Compound, Symmetry, Case, Method, Remark, Conduction-band effective mass [m₀]
Ge6SiO8, P63mc, -, r²SCAN, doubtful, 0.59
HfCs2S3, #11, "ε_[001] = -2.25%, uniaxial", PBEsol, -, 0.71